DFT results

| Formula | Symmetry | Functional | Remark | Result |
|---|---|---|---|---|
| Fe1 Ga1 Mo1 | No. 107 | BLYP | doubtful | DOS near EF (about ±0.2 eV) 0.879 states/eV per atom; ⟨vF⟩ 2.603 10⁵ m/s |
| Co3 Fe2 Pt1 | No. 156 | OFR2 | - | DOS near EF (about ±0.2 eV) 0.985 states/eV per atom; spin polarisation near the Fermi level -68.74 %; highest spin moment of any atom 2.827 μ_B |
| Be1 Hg5 Se5 Te1 | No. 25 | GAM | - | mean atomic volume 31.1 Å³/atom |
| Dy2 Ge2 La2 O1 | No. 139 | DFT (r2SCAN) | - | mean atomic volume 24.8 Å³/atom |